Al1 Co8 Ta3 (space group R3m, no. 160) (cell parameters taken from Ta₃Ru₈Al) was studied in GGA-PBEsol, where its D(E) averaged from about 0.4 eV below to about 0.4 eV above E_F equals 1.498 states/eV per atom, its spin polarisation in the vicinity of the Fermi level equals -33.49 % and its largest local magnetic moment (spin contribution) equals 1.568 μB.